Relaxed structures from a DFT study of the reaction Mo((CH3)3CN)2(N(CH3)2)2* → Mo(CH3C(CH2)(CH3)N)((CH3)3CN)(N(CH3)2)2* + H* on Si-terminated tetragonal MoSi2(112) precovered with 4.8 CH3 per nm²

They can include metastable forms and reference structures, such as a clean host or a free molecule. Learned potentials proposed many of the starting structures, and made any amorphous part.

A slab (C8H24Mo32Si80), relaxed in rev-vdW-DF2 with the first 64 atoms held:
144
Lattice="12.8556 0 0 -0.0108 12.8556 0 0 0 32.5" pbc="T T F"
Si 0.033 0.033 6
Si 6.461 0.033 6
Si 3.244 3.247 6
Si 9.672 3.247 6
Si 0.028 6.461 6
Si 6.456 6.461 6
Si 3.239 9.675 6
Si 9.667 9.675 6
Si 4.03 0.817 6.672
Si 10.458 0.817 6.672
Si 0.814 4.031 6.672
Si 7.242 4.031 6.672
Si 4.025 7.245 6.672
Si 10.453 7.245 6.672
Si 0.808 10.459 6.672
Si 7.236 10.459 6.672
Mo 1.63 1.631 7.321
Mo 8.058 1.631 7.321
Mo 4.841 4.845 7.321
Mo 11.269 4.845 7.321
Mo 1.624 8.059 7.321
Mo 8.052 8.059 7.321
Mo 4.836 11.273 7.321
Mo 11.263 11.273 7.321
Si 5.657 2.445 7.968
Si 12.085 2.445 7.968
Si 2.44 5.659 7.968
Si 8.868 5.659 7.968
Si 5.652 8.873 7.968
Si 12.079 8.873 7.968
Si 2.435 12.087 7.968
Si 8.863 12.087 7.968
Si 0.015 0.015 8.641
Si 6.443 0.015 8.641
Si 3.226 3.229 8.641
Si 9.654 3.229 8.641
Si 0.01 6.443 8.641
Si 6.438 6.443 8.641
Si 3.221 9.657 8.641
Si 9.649 9.657 8.641
Mo 4.042 0.829 9.289
Mo 10.47 0.829 9.289
Mo 0.826 4.043 9.289
Mo 7.253 4.043 9.289
Mo 4.037 7.257 9.289
Mo 10.465 7.257 9.289
Mo 0.82 10.471 9.289
Mo 7.248 10.471 9.289
Si 1.642 1.643 9.937
Si 8.069 1.643 9.937
Si 4.853 4.857 9.937
Si 11.281 4.857 9.937
Si 1.636 8.071 9.937
Si 8.064 8.071 9.937
Si 4.847 11.285 9.937
Si 11.275 11.285 9.937
Si 5.639 2.427 10.609
Si 12.066 2.427 10.609
Si 2.422 5.641 10.609
Si 8.85 5.641 10.609
Si 5.633 8.855 10.609
Si 12.061 8.855 10.609
Si 2.417 12.069 10.609
Si 8.845 12.069 10.609
Mo 6.449 0.012 11.244
Mo 0.012 0.014 11.268
Mo 3.215 3.228 11.264
Mo 9.673 3.229 11.28
Mo 0.018 6.442 11.266
Mo 6.432 6.453 11.257
Mo 3.227 9.654 11.251
Mo 9.668 9.654 11.271
Si 10.386 0.891 11.846
Si 4.028 7.247 11.839
Si 4.024 0.815 11.875
Si 0.827 4.022 11.889
Si 7.23 4.011 11.863
Si 10.439 7.244 11.917
Si 7.239 10.447 11.852
Si 0.833 10.484 11.912
Si 11.324 11.086 12.497
Si 1.612 1.589 12.662
Si 4.853 4.827 12.71
Si 11.3 4.796 12.661
Si 1.639 8.08 12.708
Si 4.829 11.287 12.676
Si 8.059 1.644 12.824
Si 8.088 8.05 12.827
Mo 5.621 2.419 13.114
Mo 8.829 5.606 13.099
Mo 2.43 12.063 13.149
Mo 8.82 12.052 13.132
Mo 12.129 2.409 13.22
Mo 2.432 5.642 13.166
Mo 5.615 8.837 13.175
Mo 12.088 8.795 13.217
Si 6.455 0.05 13.815
Si 3.298 3.182 13.841
Si 0.133 6.438 13.834
Si 6.501 6.421 13.843
Si 3.317 9.682 13.828
Si 11.141 0.062 13.939
Si 9.516 3.321 13.863
Si 9.542 9.727 13.86
Si 4.051 7.131 14.303
Si 7.16 10.483 14.33
Si 0.569 0.287 14.542
Si 4.106 0.65 14.523
Si 1.039 3.845 14.51
Si 7.124 4.025 14.497
Si 10.71 6.508 14.497
Si 1.078 10.187 14.486
H 11.718 2.531 15.238
C 10.605 2.764 15.33
H 11.742 9.035 15.271
C 10.719 9.53 15.349
H 10.92 10.543 15.729
H 10.151 1.881 15.808
H 10.611 3.61 16.035
H 10.199 8.938 16.113
C 0.653 0.632 16.421
C 4.27 0.677 16.424
C 7.14 3.965 16.404
C 0.978 4.101 16.414
C 10.72 6.506 16.413
C 1.077 9.996 16.391
H 1.305 1.493 16.62
H 0.91 5.178 16.627
H 1.14 8.919 16.62
H 5.148 1.265 16.729
H 7.442 2.958 16.738
H 12.511 0.86 16.829
H 6.124 4.157 16.783
H 7.828 4.708 16.833
H 10.851 5.467 16.753
H 9.756 6.862 16.809
H 11.538 7.103 16.842
H 1.957 10.498 16.821
H 4.379 12.497 16.785
H 3.376 1.101 16.901
H 0.136 3.589 16.9
H 1.915 3.732 16.86
H 0.172 10.398 16.87
H 1.05 12.623 16.961
